First-principles data

With ωB97M-V//ωB97X-D3(BJ), we obtain for the gas-phase dissociation NsBu2 → CH3CH2CH(CH3)N + CH3CHCH2CH3 (parent molecule: di-sec-butylaminyl radical) (remark: not checked against measurements) a BDE at 0 K of 3.17 eV.

With r2SCAN ΔSCF on r2SCAN+rVV10 geometries, we obtain for a C atom (in a molecule with no bond to the surface; bonded to 3 H and C; one of 3 alike) of intact adsorbed tBuCOOH on amorphous SiO2 with 4.1 OH per nm² (coverage 0.69 per nm²) (remark: its lab check passed, but had no case like this; one small patch, and a learned potential made the glass; the surface is metastable, as it has a lower form) a C 1s core ionization energy (relative to the vacuum level of the surface with no adsorbate, calibrated using one experimental peak) of 290.11 eV.

With GGA-PBEsol, we obtain for an isolated Cu adatom at the A step of stepped Pt(111) (square microfacet) a nearest-neighbor Pt distance at the step foot of 2.49 angstrom, a qB at the foot of the step of 0.35 e and an absolute Hirshfeld spin magnetic moment at the base of the step of 0.00 μ_B.

With PBEsol on r2SCAN+rVV10 geometries, we obtain for a metal-ferroelectric-metal stack of (001)-oriented P4mm PbTiO3 and Pt(001) electrodes at zero bias (17 cation planes thick, ending in TiO2, fcc Pt strained to fit the film, abrupt single-domain model, with Sn in place of all the outermost cations at its top interface, polarized toward the top interface) (remark: not checked against measurements; carriers spilled into the film in r2SCAN+rVV10, so barriers and fields reflect a pinned band edge, not the interface) an out-of-plane electric field Ez inside the film (negative if antiparallel to P) of 3.3 MV/cm.

Calculations on the gas-phase reaction ZnMe(tBu) → ZnMe + tBu with a collision-limit estimate on ωB97M(2)//PBE0-D3(BJ) (remark: not checked against measurements) yield a log10 of the upper limit to the high-pressure-limit rate constant (s⁻¹) at 200 °C of -9.5, a log10 of the upper limit to the high-pressure-limit rate constant (s⁻¹) at 300 °C of -4.5 and a log10 of the upper limit to the high-pressure-limit rate constant (s⁻¹) at 400 °C of -1.0.

With r2SCAN meta-GGA, we obtain for Te-substituted GaN (P63mc, N-site dopant fraction 2.78%, dopant concentration 1.2×10²¹ cm⁻³) (periodic array of neutral dopants, at the undoped r2SCAN lattice, no spin-orbit coupling) (remark: the same calculation in HSE06 missed its lab check) a Moss–Burstein shift from rigid-band filling of the pure host to the same electron concentration of 1.526 eV, a m*e,opt of the undoped host in the RBA at matched carrier density of 0.463 m0 and a bare plasma energy for the same number of electrons in the rigid bands of the undoped host of 1.91 eV.

With r2SCAN+rVV10//rev-vdW-DF2, we obtain for Br overlayer of adatoms on Si-terminated Mo5Si3(110) (1.01 nm² cell) (remark: not checked against measurements) an E_f per adsorbate at 1.0 nm⁻² (average, referenced to Br2(g)) of -2.39 eV, an E_f per adsorbate at 2.0 nm⁻² (average, referenced to Br2(g)) of -2.37 eV, an E_f per adsorbate at 3.0 nm⁻² (average, referenced to Br2(g)) of -2.34 eV, an E_f per adsorbate at 5.0 nm⁻² (average, referenced to Br2(g)) of -2.11 eV, an E_f per adsorbate at 6.0 nm⁻² (average, referenced to Br2(g)) of -2.04 eV and an E_f per adsorbate at 7.0 nm⁻² (average, referenced to Br2(g)) of -1.94 eV.

Calculations on silicon at an interstitial site in monoclinic hafnium oxide with HSE06 hybrid DFT (remark: a lower state may be missing; the host's gap may be too narrow; this method missed its lab check) yield a transition level ε(2+/4+) measured from the VBM of 3.30 eV, a transition level ε(2+/4+) measured down from the CBM of 2.38 eV, a transition level ε(0/2+) measured from the VBM of 4.65 eV and a transition level ε(0/2+) measured down from the CBM of 1.04 eV.